Simulation summary

With RPBE on rescaled r2SCAN geometries, we obtain for the Mg_Cu-N_i pair in copper (Cu) in Fm-3m, No. 225 (4.05 Å pair in a 108-site cell, 1 host atom common to both first shells, N–Cu coordination number 6) (remark: not checked against measurements) an E_bind (> 0 attractive, < 0 repulsive) of 0.016 eV.
With r2SCAN+rVV10, we obtain for one Ag atom on free-standing monolayer 1H-MoS2 with two S vacancies, one in each face and as close as they can be, at 4% biaxial tension (remark: this method missed its lab check) a binding strength at the deepest site, measured from the isolated atom (positive if bound) of 3.01 eV, an energy at the top of the pass-through barrier, relative to the atom far from the sheet of -1.32 eV, a most favourable site energy per Ag atom relative to bulk Ag of 0.15 eV, a transition-state energy of through-layer migration, bulk silver as reference of 1.84 eV, a lowest-energy-site energy with respect to an adatom on the pristine monolayer of -1.89 eV and a transition-state energy of through-layer migration, adatom on the pristine layer as reference of -0.20 eV.
With HSE06+rVV10 on r2SCAN+rVV10 geometries, we obtain for Cu adatom on a free-standing GaSe monolayer containing a single top-layer Se vacancy (remark: the same calculation in r2SCAN+rVV10 missed its lab check) a binding strength at the deepest site, measured from the isolated atom (positive if bound) of 2.80 eV, an energy at the top of the pass-through barrier, relative to the atom far from the sheet of -1.37 eV, a lowest-energy-site energy with respect to an adatom on the pristine monolayer of -2.00 eV and a transition-state energy of through-layer migration, adatom on the pristine layer as reference of -0.57 eV.
With RPBE on rescaled r2SCAN geometries, we obtain for the Ti_Al-H_i pair in copper dialuminide (CuAl2) in I4/mcm, No. 140 (modelled in a 96-site supercell of the θ phase) (remark: not checked against measurements; the interaction reaches far, so further shells and periodic images may matter) a binding energy Eb in the most energetically favorable arrangement identified (positive values indicate attraction) of 0.124 eV.
With RPBE on r2SCAN+rVV10 geometries, we obtain for one Zr atom on unsupported monolayer h-BN with a four-atom pore (one B and its three neighbours missing) (remark: the same calculation in r2SCAN+rVV10 missed its lab check) a binding strength at the deepest site, measured from the isolated atom (positive if bound) of 3.38 eV and a lowest-energy-site energy with respect to an adatom on the pristine monolayer of -2.91 eV.
Calculations on one Sn atom on free-standing pristine monolayer InSe with HSE06+rVV10 on r2SCAN+rVV10 geometries (remark: the same calculation in r2SCAN+rVV10 missed its lab check) yield a binding strength at the deepest site, measured from the isolated atom (positive if bound) of 1.31 eV and an energy at the top of the pass-through barrier, relative to the atom far from the sheet of 0.10 eV.
Calculations on a single Ru atom on freestanding graphene with a four-atom vacancy (one C atom and its three neighbours missing) with r2SCAN+rVV10 (remark: this method missed its lab check) yield a binding strength at the deepest site, measured from the isolated atom (positive if bound) of 5.70 eV, a most favourable site energy per Ru atom relative to bulk Ru of 0.98 eV and a lowest-energy-site energy with respect to an adatom on the pristine monolayer of -4.26 eV.
With HSE06+rVV10 on r2SCAN+rVV10 geometries, we obtain for one Li atom on a free-standing pristine ZrS2 monolayer with the octahedral 1T structure (remark: the same calculation in r2SCAN+rVV10 missed its lab check) a binding strength at the deepest site, measured from the isolated atom (positive if bound) of 2.95 eV.